r2SCAN+U gives MnTiSb2O8(100) [Cmmm] (top layer 2 O, then MnTiSb2O4) a sphere-integrated magnetic moment of the topmost manganese atoms of 3.35 μ_B.

r2SCAN+rVV10 with HSE06 band edges gives Si on B's site in BPS4 [I222] (in the growth that favours it most) a formation energy at the VBM for charge state +1 of -0.42 eV, a formation energy at the VBM for charge state 0 of 1.67 eV and a formation energy at the VBM for charge state -1 of 3.93 eV.

r2SCAN with HSE06 band edges gives Mg on Cu's site in Cu6TaNbSe8 [F-43m] (remark: further charges may be stable) an unpaired-spin count for q = +1 of 0.00 and an unpaired-spin count for q = 0 of 1.

r2SCAN with HSE06 band edges predicts that C on O's site in rutile HfO2 [P42/mnm] (remark: further charges may be stable) has a (4+/0) defect level above the top of the valence band of 2.57 eV, a (4+/0) defect level below the bottom of the conduction band of 3.06 eV, a (0/1-) defect level above the top of the valence band of 2.62 eV, a (0/1-) defect level below the bottom of the conduction band of 3.01 eV, a (1-/2-) defect level above the top of the valence band of 3.25 eV and a (1-/2-) defect level below the bottom of the conduction band of 2.39 eV.

r2SCAN with HSE06 band edges gives tin on the gallium site in Ba2Ga6O11 [Pnnm] (on the 2c site with fractional coordinates (0, 0.5, 0)) a (1+/0) defect level above the top of the valence band of 4.51 eV and a (1+/0) defect level below the bottom of the conduction band of 0.03 eV.

DFT (r2SCAN) predicts that hexagonal Laves phase TaCr2(10-11) (top layer half a layer of Ta, then TaCr) has a workfunction of 4.10 eV.

hybrid DFT (HSE06) predicts that a sulfur-on-cadmium antisite defect in ordered Hg0.25Cd0.75S [P-43m] has a (3+/2+) defect level above the top of the valence band of 0.09 eV, a (3+/2+) defect level below the bottom of the conduction band of 1.58 eV, a (2+/1+) defect level above the top of the valence band of 0.10 eV, a (2+/1+) defect level below the bottom of the conduction band of 1.57 eV, a (1+/0) defect level above the top of the valence band of 0.80 eV and a (1+/0) defect level below the bottom of the conduction band of 0.87 eV.

r2SCAN with HSE06 band edges predicts that aluminum on the germanium site in ordered Sn0.5Ge0.5O2 [I4_1md] (at the allowed chemical potentials that minimize its formation energy) (remark: further charges may be stable) has a formation energy at the VBM for charge state 0 of 1.58 eV and a formation energy at the VBM for charge state -1 of 2.39 eV.

r2SCAN with HSE06 band edges gives an oxygen vacancy defect in Ba2ZnO3 [C2/c] (4e (0, 0.0, 0.25), under optimal growth conditions for forming this defect) (remark: further charges may be stable) a formation energy at the VBM for charge state +2 of -3.44 eV, a formation energy at the VBM for charge state +1 of -1.25 eV and a formation energy at the VBM for charge state 0 of 1.13 eV.

r2SCAN with HSE06 band edges gives N on S's site in YIn3S6 [P21/m] (site 2e at 0.96 0.25 0.1) a (3+/2+) defect level above the top of the valence band of 0.15 eV, a (3+/2+) defect level below the bottom of the conduction band of 1.83 eV, a (2+/1+) defect level above the top of the valence band of 0.60 eV, a (2+/1+) defect level below the bottom of the conduction band of 1.37 eV, a (1+/1-) defect level above the top of the valence band of 1.01 eV and a (1+/1-) defect level below the bottom of the conduction band of 0.97 eV.

hybrid DFT (HSE06) gives the (001) surface of BiSbS3 [Pnma] (ending in S over Sb, from the bulk band edges) an electron affinity (EA) of 4.17 eV.

r2SCAN with HSE06 band edges gives Cd vacancy in CdGaAsS [R3m] (remark: further charges may be stable) an unpaired-spin count for q = -1 of 1 and an unpaired-spin count for q = -2 of 0.00.

DFT (r2SCAN) predicts that the (111) surface of Li3Pd [Fm-3m] (ending in Li over Li and Pd) has a workfunction of 2.90 eV.

r2SCAN with HSE06 band edges predicts that an oxygen vacancy defect in Ba2SrO3 [Immm] (Wyckoff site 4j, x = 0.5, y = 0, z = 0.15, optimal growth conditions for forming the defect) (remark: further charges may be stable) has a formation energy at the VBM for charge state +2 of -4.68 eV and a formation energy at the VBM for charge state +1 of -2.48 eV.

r2SCAN+U gives the (001) face of anapaite (Ca2Fe(PO4)2·4H2O) (top layer O, then OH, from the bulk band edges) an ionization potential (IP) of 6.06 eV.

r2SCAN+rVV10 predicts that NaGa2PaBr8 [P2/m] has an average volume per atom of 33.9 Å³/atom.

r2SCAN+rVV10 gives the (001) surface of C4H3KN2O4 [C2/c] (ending in O over K) a γ_surf of 0.24 J/m2.

DFT (r2SCAN) gives GdCuO2(10-12) [P6_3/mmc] (top layer half a layer of O, then half a layer of O and CuO) a γ_surf of 1.09 J/m2.

r2SCAN+rVV10 with HSE06 band edges gives a cadmium-on-indium antisite defect in AgCd2InSe4 [I-42m] a (0/1-) defect level above the top of the valence band of 0.07 eV and a (0/1-) defect level below the bottom of the conduction band of 1.13 eV.

DFT (r2SCAN) predicts that BaSi2(10-11) [P6/mmm] (top layer Si, then Ba) has a γ_surf of 0.41 J/m2.

DFT (r2SCAN) gives a single hafnium impurity atom in Y8CoIn3 [P6_3mc] (remark: it replaces Y; with a chemical potential of -0.16 eV for the replaced atom) a solution energy relative to the elemental solute of 0.65 eV.

Experimentally, Cu2HgGeS4 (Pmn21) has a band gap of 1.6 eV (high-temperature orthorhombic). DFT (r2SCAN) gives wurtzite-stannite Cu2HgGeS4 a calculated bandgap of 0.36 eV.

DFT (r2SCAN) predicts that the (10-11) surface of CaCu5-type LaCo5 [P6/mmm] (ending in Co over Co and LaCo2 and, on the other side, ending in Co over LaCo2) has an averaged surface energy E_surf of 1.76 J/m2 and an azimuthally averaged mean surface stress (tensile > 0) of 1.7 N/m.

r2SCAN+rVV10 gives the (11-1) surface of Cs2GeSe4 [C2/m] (ending in Cs over Se) an out-of-plane displacement of outer cesium atoms (positive away from the slab centre) of -0.15 angstrom.

DFT (r2SCAN) predicts that CaCoNiSi2(001) [I-4m2] (top layer half a layer of Ca, then Si) has a γ_surf of 1.42 J/m2.

DFT (r2SCAN) gives Ba2NH(10-11) [R-3m] (top layer half a layer of H, then Ba) a γ_surf of 0.50 J/m2.

DFT (r2SCAN) predicts that D023 HfAl3(101) (top layer half a layer of Al, then Al and Hf) has a workfunction of 4.23 eV.

hybrid DFT (HSE06) gives ordered Mg0.2Cd0.8O(210) [I-4] (top layer O, then MgCd4O3, from the bulk band edges) an ionization potential (IP) of 6.61 eV.

r2SCAN+U+rVV10 gives Mn2Cl3F [C2/m] a distance between the nearest manganese and fluorine atoms of 2.12 angstrom and a distance between the nearest manganese and chlorine atoms of 2.49 angstrom.

r2SCAN+rVV10 with HSE06 band edges gives a bismuth-on-calcium antisite defect in Ca2Bi2Se5 [P-3m1] (at the allowed chemical potentials that minimize its formation energy) (remark: further charges may be stable) a formation energy at the VBM for charge state +1 of -0.73 eV and a formation energy at the VBM for charge state 0 of 0.71 eV.

DFT (r2SCAN) predicts that K2Be(SeO4)2·2H2O(110) [P2_1/c] (top layer OH (out of O3H3), then H (out of SeH), O (out of O2H), OH (out of O2H), Se (out of SeH), O2H2 (out of O3H3) and 2 O, from the bulk band edges) has an ionization potential (IP) of 7.62 eV.

DD-RSH-CAM gives a hydrogen interstitial in GaAlTe3 [Cc] a (1+/1-) defect level above the top of the valence band of 0.87 eV and a (1+/1-) defect level below the bottom of the conduction band of 0.73 eV.